| formula | symmetry | case | method | remark | result |
|---|---|---|---|---|---|
| KNa2YBr5Cl | P1 | - | HSE06 hybrid DFT | - | enthalpy of formation -2.01 eV per atom |
| CrIr5 | Amm2 | neutral Cr vacancy, 36-atom cell | mBEEF | - | average DOS within approximately ±0.4 eV of the Fermi level 0.920 states/eV per atom |
| Rb4SSe | R-3m | Ba substituting for Rb (10-fold site), 1 in 16 | B3PW91 | doubtful | net spin magnetic moment per cell 1 μ_B |
| CsNa2TaS4 | I-42m | - | mTASK | - | calculated band-gap energy 3.92 eV |
| Ru3CuNiAl5 | Pm | - | DFT (PBEsol) | - | enthalpy of formation -0.64 eV per atom |
| La2AuCu2 | P4/mbm | Co_Cu, 1 in 12 | r²SCAN+rVV10 | doubtful: it includes the strain energy of another functional's geometry | substitution energy 0.30 eV |
| MoCo2Al | P4/mmm | - | PET-OMat-S (machine-learned potential) | - | wavenumber of the lowest-lying optical phonon at the Brillouin zone centre (negative if imaginary) 174.2 cm⁻¹ |
| lithium arsenide(0001) surface | P63/mmc | 7.8 Å film | TASK | - | electron affinity 0.39 eV |
| MgAg2GeTe4 | I-42m | (100) surface, 15.8 Å film | HSE06 hybrid DFT | - | surface energy σ 0.42 J/m^2 |
| KRhSe2 | R3m | Mn_Rh, 25% Mn | revTPSS | - | net spin magnetic moment per cell 4 μ_B; largest atomic spin magnetic moment 3.913 μ_B |
| Ba2CaPbTi4O12 | Fmm2 | - | r²SCAN+rVV10 | - | electron effective mass m* 0.77 mₑ |
| MgZr2N | R3m | - | DFT (PBEsol) | - | wavenumber of the lowest-lying optical phonon at the Brillouin zone centre (negative if imaginary) 124.4 cm⁻¹ |